Relaxed structures from a DFT study of atomic Si adsorbed on Ir(211) precovered with 3.7 Si per nm²

They can include metastable forms and reference structures, such as a clean host or a free molecule. Learned potentials proposed many of the starting structures, and made any amorphous part.

A slab (Ir72Si5), relaxed in rev-vdW-DF2 with the first 36 atoms held:
77
Lattice="10.5678 0 0 -2.1136 10.3543 0 0 0 22.5" pbc="T T F"
Ir 9.511 0.863 6
Ir 7.397 2.589 6
Ir 5.284 4.314 6
Ir 3.17 6.04 6
Ir 1.057 7.766 6
Ir -1.057 9.492 6
Ir 3.523 0 6.788
Ir 1.409 1.726 6.788
Ir -0.705 3.451 6.788
Ir 7.75 5.177 6.788
Ir 5.636 6.903 6.788
Ir 3.523 8.629 6.788
Ir 5.988 0.863 7.575
Ir 3.875 2.589 7.575
Ir 1.761 4.314 7.575
Ir -0.352 6.04 7.575
Ir 8.102 7.766 7.575
Ir 5.988 9.492 7.575
Ir 0 0 8.363
Ir 8.454 1.726 8.363
Ir 6.341 3.451 8.363
Ir 4.227 5.177 8.363
Ir 2.114 6.903 8.363
Ir 0 8.629 8.363
Ir 2.466 0.863 9.151
Ir 0.352 2.589 9.151
Ir 8.806 4.314 9.151
Ir 6.693 6.04 9.151
Ir 4.579 7.766 9.151
Ir 2.466 9.492 9.151
Ir 7.045 0 9.938
Ir 4.932 1.726 9.938
Ir 2.818 3.451 9.938
Ir 0.705 5.177 9.938
Ir -1.409 6.903 9.938
Ir 7.045 8.629 9.938
Ir 9.514 0.841 10.671
Ir 7.388 2.575 10.659
Ir 5.259 4.312 10.669
Ir 3.149 6.027 10.662
Ir 1.05 7.755 10.699
Ir -1.066 9.47 10.656
Ir 1.395 1.715 11.496
Ir 9.853 3.43 11.522
Ir 7.727 5.152 11.506
Ir 5.623 6.883 11.487
Ir 3.504 8.611 11.49
Ir 1.395 10.33 11.489
Ir 3.872 2.588 12.25
Ir -0.369 6.014 12.248
Ir 5.979 0.851 12.278
Ir 1.757 4.323 12.29
Ir 8.109 7.757 12.272
Ir 5.991 9.498 12.257
Ir 8.469 1.735 13.033
Ir 6.338 3.464 13.022
Ir 4.193 5.225 13.05
Ir 2.148 6.901 13.093
Ir -0.005 8.658 13.085
Ir -2.056 10.338 13.054
Ir 2.514 0.88 13.81
Ir 4.608 7.812 13.818
Ir 8.762 4.3 13.942
Ir 6.634 6.008 13.947
Ir 2.453 9.471 13.906
Ir 0.298 2.476 14.05
Ir 9.107 6.88 14.541
Ir 7.038 8.587 14.542
Ir 7.086 0.039 14.598
Ir 4.977 1.763 14.594
Ir 2.862 3.434 14.609
Ir 0.659 5.208 14.607
Si 9.494 0.599 15.076
Si 7.333 2.524 15.093
Si 5.107 4.306 15.083
Si 0.898 7.62 15.063
Si 1.075 3.474 16.125

A slab (Ir72Si5), relaxed in rev-vdW-DF2 with the first 36 atoms held:
77
Lattice="10.5678 0 0 -2.1136 10.3543 0 0 0 22.5" pbc="T T F"
Ir 9.511 0.863 6
Ir 7.397 2.589 6
Ir 5.284 4.314 6
Ir 3.17 6.04 6
Ir 1.057 7.766 6
Ir -1.057 9.492 6
Ir 3.523 0 6.788
Ir 1.409 1.726 6.788
Ir -0.705 3.451 6.788
Ir 7.75 5.177 6.788
Ir 5.636 6.903 6.788
Ir 3.523 8.629 6.788
Ir 5.988 0.863 7.575
Ir 3.875 2.589 7.575
Ir 1.761 4.314 7.575
Ir -0.352 6.04 7.575
Ir 8.102 7.766 7.575
Ir 5.988 9.492 7.575
Ir 0 0 8.363
Ir 8.454 1.726 8.363
Ir 6.341 3.451 8.363
Ir 4.227 5.177 8.363
Ir 2.114 6.903 8.363
Ir 0 8.629 8.363
Ir 2.466 0.863 9.151
Ir 0.352 2.589 9.151
Ir 8.806 4.314 9.151
Ir 6.693 6.04 9.151
Ir 4.579 7.766 9.151
Ir 2.466 9.492 9.151
Ir 7.045 0 9.938
Ir 4.932 1.726 9.938
Ir 2.818 3.451 9.938
Ir 0.705 5.177 9.938
Ir -1.409 6.903 9.938
Ir 7.045 8.629 9.938
Ir 5.271 4.299 10.647
Ir -1.071 9.474 10.646
Ir 9.516 0.843 10.67
Ir 7.394 2.573 10.655
Ir 3.156 6.032 10.654
Ir 1.037 7.767 10.67
Ir 1.391 1.708 11.493
Ir 9.846 3.426 11.511
Ir 7.731 5.152 11.506
Ir 5.616 6.88 11.506
Ir 3.501 8.607 11.511
Ir 1.396 10.334 11.493
Ir 5.983 0.845 12.277
Ir 3.88 2.594 12.264
Ir 1.745 4.306 12.277
Ir -0.362 6.025 12.266
Ir 8.099 7.762 12.275
Ir 5.976 9.479 12.266
Ir 8.477 1.724 13.04
Ir 6.357 3.455 13.019
Ir 4.227 5.194 13.019
Ir 2.107 6.925 13.039
Ir -0.018 8.675 13.058
Ir -2.066 10.346 13.058
Ir 2.5 0.905 13.817
Ir 0.353 2.548 13.928
Ir 8.796 4.287 13.948
Ir 6.655 5.994 13.947
Ir 4.555 7.749 13.949
Ir 2.426 9.484 13.928
Ir 9.117 6.876 14.545
Ir 7.027 8.583 14.545
Ir 7.076 0.022 14.596
Ir 4.966 1.767 14.6
Ir 2.851 3.494 14.6
Ir 0.721 5.213 14.596
Si 9.53 0.614 15.086
Si 7.367 2.486 15.095
Si 5.215 4.231 15.098
Si 3.077 5.99 15.096
Si 0.81 7.734 15.085

A slab (Ir72Si5), relaxed in rev-vdW-DF2 with the first 36 atoms held:
77
Lattice="10.5678 0 0 -2.1136 10.3543 0 0 0 22.5" pbc="T T F"
Ir 9.511 0.863 6
Ir 7.397 2.589 6
Ir 5.284 4.314 6
Ir 3.17 6.04 6
Ir 1.057 7.766 6
Ir -1.057 9.492 6
Ir 3.523 0 6.788
Ir 1.409 1.726 6.788
Ir -0.705 3.451 6.788
Ir 7.75 5.177 6.788
Ir 5.636 6.903 6.788
Ir 3.523 8.629 6.788
Ir 5.988 0.863 7.575
Ir 3.875 2.589 7.575
Ir 1.761 4.314 7.575
Ir -0.352 6.04 7.575
Ir 8.102 7.766 7.575
Ir 5.988 9.492 7.575
Ir 0 0 8.363
Ir 8.454 1.726 8.363
Ir 6.341 3.451 8.363
Ir 4.227 5.177 8.363
Ir 2.114 6.903 8.363
Ir 0 8.629 8.363
Ir 2.466 0.863 9.151
Ir 0.352 2.589 9.151
Ir 8.806 4.314 9.151
Ir 6.693 6.04 9.151
Ir 4.579 7.766 9.151
Ir 2.466 9.492 9.151
Ir 7.045 0 9.938
Ir 4.932 1.726 9.938
Ir 2.818 3.451 9.938
Ir 0.705 5.177 9.938
Ir -1.409 6.903 9.938
Ir 7.045 8.629 9.938
Ir 9.512 0.839 10.669
Ir 7.387 2.575 10.666
Ir 5.26 4.31 10.669
Ir 3.15 6.028 10.656
Ir 1.053 7.761 10.698
Ir -1.064 9.469 10.656
Ir 1.389 1.704 11.488
Ir 9.849 3.43 11.501
Ir 7.732 5.159 11.501
Ir 5.619 6.879 11.488
Ir 3.509 8.618 11.501
Ir 1.401 10.339 11.501
Ir 5.981 0.854 12.29
Ir 3.88 2.585 12.256
Ir 1.755 4.317 12.273
Ir -0.363 6.026 12.255
Ir 8.106 7.76 12.273
Ir 5.984 9.496 12.256
Ir 8.464 1.734 13.025
Ir 6.347 3.462 13.025
Ir 4.202 5.217 13.043
Ir -2.07 10.337 13.043
Ir 2.151 6.897 13.091
Ir -0.013 8.664 13.091
Ir 2.493 0.912 13.815
Ir 4.622 7.802 13.815
Ir 0.33 2.528 13.945
Ir 6.638 6.006 13.945
Ir 8.789 4.293 13.955
Ir 2.402 9.413 13.995
Ir 2.781 3.457 14.543
Ir 0.676 5.124 14.546
Ir 9.112 6.865 14.546
Ir 7.058 8.593 14.543
Ir 7.159 0.046 14.678
Ir 4.954 1.847 14.678
Si 0.869 7.536 15.048
Si 9.574 0.642 15.096
Si 7.382 2.57 15.075
Si 5.055 4.331 15.096
Si 3.126 10.3 16.088

A slab (Ir72Si4), relaxed in rev-vdW-DF2 with the first 36 atoms held:
76
Lattice="10.5678 0 0 -2.1136 10.3543 0 0 0 22.5" pbc="T T F"
Ir 9.511 0.863 6
Ir 7.397 2.589 6
Ir 5.284 4.314 6
Ir 3.17 6.04 6
Ir 1.057 7.766 6
Ir -1.057 9.492 6
Ir 3.523 0 6.788
Ir 1.409 1.726 6.788
Ir -0.705 3.451 6.788
Ir 7.75 5.177 6.788
Ir 5.636 6.903 6.788
Ir 3.523 8.629 6.788
Ir 5.988 0.863 7.575
Ir 3.875 2.589 7.575
Ir 1.761 4.314 7.575
Ir -0.352 6.04 7.575
Ir 8.102 7.766 7.575
Ir 5.988 9.492 7.575
Ir 0 0 8.363
Ir 8.454 1.726 8.363
Ir 6.341 3.451 8.363
Ir 4.227 5.177 8.363
Ir 2.114 6.903 8.363
Ir 0 8.629 8.363
Ir 2.466 0.863 9.151
Ir 0.352 2.589 9.151
Ir 8.806 4.314 9.151
Ir 6.693 6.04 9.151
Ir 4.579 7.766 9.151
Ir 2.466 9.492 9.151
Ir 7.045 0 9.938
Ir 4.932 1.726 9.938
Ir 2.818 3.451 9.938
Ir 0.705 5.177 9.938
Ir -1.409 6.903 9.938
Ir 7.045 8.629 9.938
Ir 9.513 0.838 10.67
Ir 7.387 2.576 10.66
Ir 5.26 4.311 10.67
Ir 3.149 6.028 10.659
Ir 1.049 7.756 10.701
Ir -1.064 9.468 10.659
Ir 1.389 1.707 11.487
Ir 9.845 3.426 11.505
Ir 7.729 5.154 11.505
Ir 5.622 6.879 11.488
Ir 3.502 8.611 11.49
Ir 1.396 10.331 11.49
Ir 5.979 0.852 12.279
Ir 3.881 2.593 12.26
Ir 1.753 4.321 12.273
Ir -0.364 6.026 12.257
Ir 8.11 7.759 12.273
Ir 5.991 9.498 12.26
Ir 8.469 1.731 13.029
Ir 6.344 3.467 13.029
Ir 4.198 5.226 13.053
Ir 2.149 6.909 13.105
Ir -0.001 8.664 13.105
Ir -2.06 10.335 13.052
Ir 2.505 0.901 13.818
Ir 4.609 7.812 13.818
Ir 0.33 2.522 13.941
Ir 6.632 6.005 13.941
Ir 2.457 9.48 13.892
Ir 8.785 4.287 13.958
Ir 2.786 3.441 14.541
Ir 0.674 5.124 14.543
Ir 9.113 6.862 14.543
Ir 7.041 8.595 14.54
Ir 7.093 0.043 14.597
Ir 4.964 1.781 14.597
Si 9.531 0.632 15.08
Si 7.341 2.519 15.089
Si 5.053 4.286 15.08
Si 0.876 7.545 15.064
